| compound | system | method | remark | result |
|---|---|---|---|---|
| clean (-111) face of HfO2 in the monoclinic phase | C atom (bonded to 3 H and N; C-N 1.45 Å; one of 7 alike) of intact adsorbed Hf(NMe2)4, adsorbate coverage of 0.76 per nm² | r²SCAN+rVV10 | - | shortest C–H bond length 1.09 angstrom; C-H bond length (max) 1.10 angstrom; Δz above the uppermost heavy atom of the adsorbate-free surface 4.1 angstrom |
| uncovered (110) face of molybdenum | C atom (bonded to 3 H and O) of intact adsorbed SiMe3(OMe), adsorbate coverage of 0.89 per nm² | r²SCAN+rVV10 | - | shortest C–H bond length 1.09 angstrom; C-H bond length (max) 1.11 angstrom; carbon–oxygen bond length 1.44 angstrom; Δz above the uppermost heavy atom of the adsorbate-free surface 2.9 angstrom |
| hydroxylated α-Al2O3(0001) surface with 15.3 bridging OH groups per nm² | C atom (bonded to 3 H and B; one of 3 alike) of intact adsorbed BMe3, adsorbate coverage of 0.73 per nm² | r²SCAN+rVV10 | - | shortest C–H bond length 1.09 angstrom; C-H bond length (max) 1.10 angstrom; carbon–boron bond length 1.62 angstrom; Δz above the uppermost heavy atom of the adsorbate-free surface 2.5 angstrom |
| amorphous InGaZnO4 with a surface OH density of 6.9 nm⁻² | C atom (bonded to 3 H and N; one of 6 alike) of intact adsorbed HfCp(NMe2)3, adsorbate coverage of 0.86 per nm² | r²SCAN+rVV10 | one small patch, and a learned potential made the glass; the surface is metastable, as it has a lower form | shortest C–H bond length 1.09 angstrom; C-H bond length (max) 1.10 angstrom; carbon–nitrogen bond length 1.47 angstrom; Δz above the uppermost heavy atom of the adsorbate-free surface 2.0 angstrom |
| hydroxylated β-Ga2O3(010) (5.8 terminal OH/nm², 5.8 bridging OH/nm²) | C atom (in C9H24HfN3; bonded to 3 H and N; one of 3 alike) of the adsorbed product of the step O-H* + Hf(NEtMe)4 → O-Hf(NEtMe)3* + HNEtMe, adsorbate coverage of 0.73 per nm² | r²SCAN+rVV10 | the product may have lower forms | shortest C–H bond length 1.09 angstrom; C-H bond length (max) 1.10 angstrom; carbon–nitrogen bond length 1.45 angstrom; Δz above the uppermost heavy atom of the adsorbate-free surface 3.4 angstrom |
| OH-terminated α-cristobalite SiO2(101) bearing 4.9 single Si–OH groups per square nanometer | C atom (in C12H34HfN4; bonded to 2 H, N and C; one of 4 alike) of reacted Hf(NEtMe)4 (turned into C12H34HfN4 (with H2 from the slab, on O)), adsorbate coverage of 0.61 per nm² | r²SCAN+rVV10 | other products may be lower | shortest C–H bond length 1.09 angstrom; C-H bond length (max) 1.10 angstrom; carbon–nitrogen bond length 1.49 angstrom; bond distance R(C–C) 1.51 angstrom; Δz above the uppermost heavy atom of the adsorbate-free surface 2.0 angstrom |
| Ru(0001)-(2×2) with 0.25 ML of O in hcp sites | C atom (bonded to 3 H and C; 2.1 Å above the adsorbate-free surface's top heavy atom) of intact adsorbed acetylacetone (enol), adsorbate coverage of 0.99 per nm² | r²SCAN+rVV10 | - | shortest C–H bond length 1.09 angstrom; C-H bond length (max) 1.10 angstrom; bond distance R(C–C) 1.49 angstrom |
| uncovered (110) face of tungsten | C atom (in C2H5; bonded to 3 H and C, and to W of the surface) of reacted GaEt3 (split into C4H10Ga (on W) and C2H5 (on W)), adsorbate coverage of 0.88 per nm² | r²SCAN+rVV10 | other products may be lower | shortest C–H bond length 1.09 angstrom; C-H bond length (max) 1.15 angstrom; bond distance R(C–C) 1.52 angstrom; C–W bond length to the surface 2.51 angstrom; Δz above the uppermost heavy atom of the adsorbate-free surface 2.6 angstrom |
| adsorbate-free Si(100) with buckled Si-Si dimers in a p(2×2) arrangement | C atom (in C4H10Ga; bonded to 2 H, C and Ga; one of 2 alike) of reacted GaEt3 (split into C4H10Ga (on Si) and C2H5 (on Si)), adsorbate coverage of 0.85 per nm² | r²SCAN+rVV10 | other products may be lower | shortest C–H bond length 1.09 angstrom; C-H bond length (max) 1.10 angstrom; bond distance R(C–C) 1.53 angstrom; carbon–gallium bond length 1.97 angstrom; Δz above the uppermost heavy atom of the adsorbate-free surface 3.0 angstrom |
| Ir(111)-(2×2)-O (θ = 1/4, fcc sites) | C atom (bonded to 3 H and N; one of 8 alike) of intact adsorbed Ti(NMe2)4, adsorbate coverage of 0.98 per nm² | r²SCAN+rVV10 | partly dissociated, with a bond stretched by over 18% | shortest C–H bond length 1.08 angstrom; C-H bond length (max) 1.10 angstrom; carbon–nitrogen bond length 1.47 angstrom; Δz above the uppermost heavy atom of the adsorbate-free surface 1.9 angstrom |
| bare Cu(111) | C atom (bonded to 3 H and C; one of 3 alike) of intact adsorbed GaEt3, coverage 1.14 per nm² | r²SCAN+rVV10 | - | shortest C–H bond length 1.09 angstrom; C-H bond length (max) 1.10 angstrom; bond distance R(C–C) 1.52 angstrom; Δz above the uppermost heavy atom of the adsorbate-free surface 3.1 angstrom |